Simulation summary

Within PET-OMat-S (machine-learned potential), kotulskite (palladium monotelluride) (+1% biaxial strain in the (0001) plane) (remark: without LO-TO splitting) is found to have a top optical phonon of 178 cm-1.

MgZnO2 [No. 59] was studied in PBEsol (remark: without LO-TO splitting), where its top optical phonon equals 527 cm-1.